gaseous ZnMe(dmp), name: (3-dimethylaminopropyl)(methyl)zinc by binary-encounter-Bethe (BEB) theory on G0W0 levels//ωB97X-D3(BJ) (remark: not checked against measurements) => energy of the electron-impact ionisation cross-section maximum 78 eV
AlN, Ca–H complex (Ca_Al–Hᵢ), lowest formation energy configuration for each q by r²SCAN (remark: not checked against measurements) => charge-state +1 relaxation volume, Fermi level pinned to the valence band edge 14.1 Å³, charge-state +1 relaxation volume, Fermi level pinned to the conduction band edge 20.8 Å³, ∂E^f/∂ε_biax, (001) plane, tensile ε > 0, q = +1, EF = VBM -206 meV/%, rate of change of the formation energy with uniaxial-stress tensile strain along [100], q = +1, Fermi energy at the valence band edge, lowest value over orientations -74 meV/%, max. dE_f/dε over orientations (uniaxial stress ∥ [100], tensile ε > 0, q = +1, EF = E_VBM) -73 meV/%